[HSE06 ΔSCF on r2SCAN+rVV10 geometries] aminated m-HfO₂(001) surface with bridging NH₂ and bridging OH coverages of 3.8 and 3.8 nm⁻², respectively, O atom (bonded to C, and to Hf of the surface; accepting an H bond from O) of intact adsorbed hexafluoroacetylacetone (enol), coverage 0.95 per nm² (remark: its lab check passed, but had no case like this; the surface is metastable, as it has a lower form; at best metastable, as a reacted form is lower; a bond of the surface opens): BE(O 1s) relative to E_vac of the surface prior to adsorption (single-line experimental calibration) = 535.40 eV, O 1s CLS relative to the substrate component = 0.70 eV
[r2SCAN ΔSCF on r2SCAN+rVV10 geometries] silanol-terminated SiO₂ (α-cristobalite, (101) face) with 4.9 single ≡Si–OH sites per nm², surface O atom (bonded to H and Si, and to Ni of the adsorbate; donating an H bond to O; 0.1 Å below the adsorbate-free surface's top heavy atom) beside the adsorbed product of the step O-Ni(acac)* + N2H4 → O-Ni(NHNH2)* + Hacac (earlier: Ni(acac)2 binds at O-H and loses acac as Hacac), coverage 0.61 per nm² (remark: its lab check passed, but had no case like this; the product may have lower forms): BE(O 1s) relative to E_vac of the surface prior to adsorption (single-line experimental calibration) = 539.47 eV, O 1s CLS relative to the substrate component = 1.50 eV, O 1s core-level shift excluding final-state screening, relative to the same line of the substrate = 1.34 eV, final-state contribution to the O 1s core-level shift relative to the substrate peak = 0.16 eV